DFT results

amorphous SiO₂ surface bearing 4.1 OH groups per nm², reaction O-H* + SiMe2Cl2 → O-SiMe2Cl* + HCl (SiMe2Cl2 = dichlorodimethylsilane), surface cell area 1.45 nm² / rev-vdW-DF2//r2SCAN+rVV10 (remark: r2SCAN+rVV10 missed its lab check on barriers; one patch of a glass that a learned potential made; the reference surface relaxed to a lower form; the slab has a lower form) / ETS relative to the separated reactants: 0.29 eV